formula & symmetry & method & S K-edge linear dichroism [Mb] & energy of the first S K-edge peak below the conduction band minimum (BSE) [eV] \\
\hline
Zn$_3$BeS$_4$ & I-42m, tetragonal & BSE on r2SCAN & 0.01 & -0.4 \\
Tl$_3$NbS$_4$ & I-43m, cubic & BSE on r2SCAN & 0.00 & 0.9 \\